First-principles data

compound, symmetry, case, functional, result, experimental value
Ba2LaSbO6, C2/m, "F at the O position (4-fold site), 1 in every 24 substituted", DFT (r2SCAN), a 10.63 Å; lattice constant b 6.176 Å; lattice parameter c 6.138 Å; change in average atomic volume 1.672 %, -
titanium niobium tungsten carbide (TiNb4WC4), P-1, "Mg at the Ti position, 1 in every 4 substituted", DFT (r2SCAN), a 3.136 Å; lattice constant b 5.428 Å; lattice parameter c 7.596 Å; ⟨d⟩ from the doped site to its 6 NNs 2.246 Å; change in average atomic volume 0.407 %, -
cesium barium thorium sulfide (Cs2BaThS4), P2/m, -, DFT (r2SCAN), a 7.786 Å; lattice constant b 4.388 Å; lattice parameter c 8.463 Å, -
TaW3S7Te, P3m1, -, r2SCAN+D3(BJ), a 3.247 Å; lattice parameter c 25.14 Å, -
Y3ScO6, R-3, -, DFT (r2SCAN), a 9.444 Å; lattice parameter c 10.96 Å, -
Zn3Ga2Ge3N8, Cmm2, "Bi substituting for Ge (site 2 of 2), 1 in 6", DFT (r2SCAN), a 6.476 Å; lattice constant b 6.446 Å; lattice parameter c 9.198 Å; ⟨d⟩ from the doped site to its 4 NNs 2.217 Å; change in average atomic volume 3.793 %, -
scandium zirconium manganese arsenide (Sc3Zr3MnAs2), P31m, "Na at the Zr position, 1 in every 9 substituted", DFT (r2SCAN), a 7.398 Å; lattice parameter c 3.796 Å; ⟨d⟩ from the doped site to its 12 NNs 3.087 Å; change in average atomic volume 0.774 %, -
Cd3Zn2Se4Te, Cm, -, DFT (r2SCAN), a 7.358 Å; lattice constant b 4.248 Å; lattice parameter c 17.78 Å, -
cubic cadmium selenide, F-43m, "Au at the Cd position, 1 in every 16 substituted", DFT (r2SCAN), a 6.118 Å; ⟨d⟩ from the doped site to its 4 NNs 2.591 Å; change in average atomic volume -0.727 %, -
scandium iron silicide (Sc3FeSi3), C2/m, "Ni at the Fe position, 1 in every 6 substituted", DFT (r2SCAN), a 9.863 Å; lattice constant b 3.964 Å; lattice parameter c 12.76 Å; ⟨d⟩ from the doped site to its 4 NNs 2.316 Å; change in average atomic volume 0.013 %, -
yttrium palladium sulfide (Y7Pd2S2), -, "(010) film, with a thickness of about 15 Å, orientation given in the ordered crystal's own axes", DFT (PBEsol), a 3.802 Å; lattice constant b 9.118 Å; mean nearest-neighbour (NN) spacing 2.791 Å; vertical distance between the top and bottom atoms 13.16 Å, -
LaFe4Al8, I4/mmm, -, DFT (r2SCAN), a 8.889 Å; lattice parameter c 5.012 Å, a = 8.9 Å (tetragonal)